Calculated properties

SevenNet-l3i5+D3(BJ) (machine-learned potential) gives In4Te2SeS in P3m1 (-4.5% biaxial strain in the (0001) plane) a total energy per atom referenced to zero strain of 23.73 meV atom⁻¹ and a mean in-plane stress σ∥ (positive = tensile) of -2.683 GPa.
CHGNet 0.3.0 (machine-learned potential) predicts that TiGeSi in F222 (-1.5% uniaxial strain along [100]) has a total energy per atom referenced to zero strain of 1.068 meV atom⁻¹ and a σ_uniaxial (tensile > 0) of -1.376 GPa.
DFT (PBEsol) gives OsTiP in P-62m (-1% biaxial strain in the (10-10) plane) a total energy per atom referenced to zero strain of 4.230 meV atom⁻¹ and a mean in-plane stress σ∥ (positive = tensile) of -4.697 GPa.
MACE-MPA-0 (machine-learned potential) predicts that NbTaLi2O6 in R-3 (+2.4% uniaxial strain along [1-100]) has a total energy per atom referenced to zero strain of 4.223 meV atom⁻¹ and a σ_uniaxial (tensile > 0) of 5.073 GPa.
DFT (PBEsol) predicts that alpha-SnCsBr3 (+1.2% biaxial strain in the (111) plane) has a total energy per atom referenced to zero strain of 0.780 meV atom⁻¹ and a mean in-plane stress σ∥ (positive = tensile) of 0.274 GPa.
MACE-MPA-0 (machine-learned potential) predicts that CoCuNb2 in P4/mmm (-1% uniaxial strain along [110]) has a total energy per atom referenced to zero strain of 0.373 meV atom⁻¹ and a σ_uniaxial (tensile > 0) of -0.798 GPa.
PET-OMat-S (machine-learned potential) gives Ti2SrBaO6 in Fm-3m (-0.8% uniaxial strain along [001]) a total energy per atom referenced to zero strain of 0.637 meV atom⁻¹ and a σ_uniaxial (tensile > 0) of -2.017 GPa.
PET-OMat-S (machine-learned potential) gives Ag2PtCeMg4 in R-3m (-1% uniaxial strain along [11-20]) a total energy per atom referenced to zero strain of 0.346 meV atom⁻¹ and a σ_uniaxial (tensile > 0) of -0.487 GPa.
SevenNet-0 (machine-learned potential) gives Ge6Si5C in P3m1 (-1.6% biaxial strain in the (11-20) plane) a total energy per atom referenced to zero strain of 4.155 meV atom⁻¹ and a mean in-plane stress σ∥ (positive = tensile) of -2.054 GPa.
PET-OMat-S (machine-learned potential) gives CaMnO2 in C2/m (-0.8% biaxial strain in the (001) plane) a total energy per atom referenced to zero strain of 1.246 meV atom⁻¹ and a mean in-plane stress σ∥ (positive = tensile) of -2.009 GPa.
MACE-MPA-0+D3(BJ) (machine-learned potential) predicts that MoWS2Se2 in P-6m2 (+3.6% biaxial strain in the (0001) plane, other dimensions held) has a total energy per atom referenced to zero strain of 39.60 meV atom⁻¹ and a mean in-plane stress σ∥ (positive = tensile) of 8.248 GPa.
PET-OMAD-S (machine-learned potential) gives Ni2CoPtSi4 in Pm (+0.8% uniaxial strain along [010]) a total energy per atom referenced to zero strain of 0.181 meV atom⁻¹ and a σ_uniaxial (tensile > 0) of 0.604 GPa.
MACE-MPA-0 (machine-learned potential) predicts that NbTaAl2S8 in C2 (+1.5% biaxial strain in the (001) plane) has a total energy per atom referenced to zero strain of 1.214 meV atom⁻¹ and a mean in-plane stress σ∥ (positive = tensile) of 0.457 GPa.
DFT-LDA predicts that Ge2SiN4 in P21/m (+3% biaxial strain in the (001) plane) (remark: doubtful) has a total energy per atom referenced to zero strain of 24.15 meV atom⁻¹.
DFT-LDA predicts that cubic AlLaO3 in Pm-3m (+1.6% biaxial strain in the (001) plane) has a total energy per atom referenced to zero strain of 6.689 meV atom⁻¹ and a mean in-plane stress σ∥ (positive = tensile) of 6.336 GPa.
PET-OMat-S (machine-learned potential) predicts that cubic Pb2CoTeO6 (+3% biaxial strain in the (001) plane) (remark: not the ground state) has a total energy per atom referenced to zero strain of 10.40 meV atom⁻¹ and a mean in-plane stress σ∥ (positive = tensile) of 4.186 GPa.
SevenNet-0 (machine-learned potential) predicts that NiCoSi4 in P4/mmm (+1% biaxial strain in the (001) plane) has a total energy per atom referenced to zero strain of 0.586 meV atom⁻¹ and a mean in-plane stress σ∥ (positive = tensile) of 0.792 GPa.
GFN1-xTB (tight binding) predicts that hcp Cu in P63/mmc (+2% uniaxial strain along [11-20]) has a total energy per atom referenced to zero strain of 0.758 meV atom⁻¹ and a σ_uniaxial (tensile > 0) of 0.995 GPa.
PET-OMat-S (machine-learned potential) predicts that PbAu2P2 in Cmcm (+1.5% biaxial strain in the (010) plane, other dimensions held) has a total energy per atom referenced to zero strain of 5.083 meV atom⁻¹ and a mean in-plane stress σ∥ (positive = tensile) of 2.408 GPa.
GFN1-xTB (tight binding) gives GaIn2N3 in Pm (+2.4% uniaxial strain along [010], other dimensions held) a total energy per atom referenced to zero strain of 3.585 meV atom⁻¹ and a σ_uniaxial (tensile > 0) of 3.109 GPa.
MACE-MPA-0 (machine-learned potential) predicts that PbSnSTe in R3m (-0.5% biaxial strain in the (0001) plane) has a total energy per atom referenced to zero strain of 0.243 meV atom⁻¹ and a mean in-plane stress σ∥ (positive = tensile) of -0.253 GPa.
MACE-MPA-0 (machine-learned potential) gives Os4GeSi3 in R3 (-1.5% biaxial strain in the (11-20) plane) a total energy per atom referenced to zero strain of 6.188 meV atom⁻¹ and a mean in-plane stress σ∥ (positive = tensile) of -4.934 GPa.
PBE+D3(BJ) predicts that tetradymite-type Sb2SeTe2 (-0.75% biaxial strain in the (0001) plane) has a total energy per atom referenced to zero strain of 0.862 meV atom⁻¹ and a mean in-plane stress σ∥ (positive = tensile) of -0.608 GPa.
DFT (PBE) gives TaNbP2 in Imm2 (+1.5% shear strain between [010] and [100]) a total energy per atom referenced to zero strain of 2.127 meV atom⁻¹ and a shear stress component of 2.852 GPa.
DFT (PBEsol) predicts that Na2In2GeS6 in Cc (+1.6% uniaxial strain along [001]) has a total energy per atom referenced to zero strain of 0.599 meV atom⁻¹ and a σ_uniaxial (tensile > 0) of 0.574 GPa.
DFT (PBEsol) predicts that MoWO6 in P4cc (+1.5% uniaxial strain along [001]) has a total energy per atom referenced to zero strain of 1.059 meV atom⁻¹ and a σ_uniaxial (tensile > 0) of 1.835 GPa.
MACE-MPA-0 (machine-learned potential) gives NaCl-type CaSe (+3.38% shear strain between [001] and [110]) a total energy per atom referenced to zero strain of 2.681 meV atom⁻¹ and a shear stress component of 0.952 GPa.
rev-vdW-DF2 predicts that Bi4SnTe7 in P-3m1 (+0.75% biaxial strain in the (0001) plane) has a total energy per atom referenced to zero strain of 0.719 meV atom⁻¹ and a mean in-plane stress σ∥ (positive = tensile) of 0.452 GPa.
PET-OMat-S (machine-learned potential) predicts that a sheet of Sb2S3 (+2.4% biaxial strain in its plane) has a total energy per atom referenced to zero strain of 4.909 meV atom⁻¹ and an average in-plane stress (tensile positive) of 0.852 N/m.
CHGNet 0.3.0 (machine-learned potential) gives Pt2Mo in Immm (+3% shear strain between [001] and [010]) a total energy per atom referenced to zero strain of 1.191 meV atom⁻¹ and a shear stress component of 0.998 GPa.
PET-OMat-S (machine-learned potential) predicts that In5Sn in C2/m (-1.5% biaxial strain in the (010) plane) (remark: doubtful: it relaxed to a cell whose proportions differ from the given one's by over 8%) has a total energy per atom referenced to zero strain of 2.240 meV atom⁻¹ and a mean in-plane stress σ∥ (positive = tensile) of -0.839 GPa.
PBE+D3(BJ) predicts that SnMoS4 in P-6m2 (+1.5% biaxial strain in the (0001) plane, other dimensions held) has a total energy per atom referenced to zero strain of 6.088 meV atom⁻¹ and a mean in-plane stress σ∥ (positive = tensile) of 3.324 GPa.